Calculated properties

WPdPt6 [P4/mmm, #123] was studied in r²SCAN, where its mean Bader charge (W) equals 1.49 e, its mean Bader charge (Pd) equals 0.08 e and its mean Bader charge (Pt) equals -0.26 e.
Sr2Ga3Al5 [P-4m2] was studied in r²SCAN, where its nearest neighbours (Ga–Al) equals 2.56 Å, its nearest neighbours (Ga–Ga) equals 2.64 Å, its nearest neighbours (Al–Al) equals 2.67 Å and its nearest neighbours (Sr–Ga) equals 3.37 Å.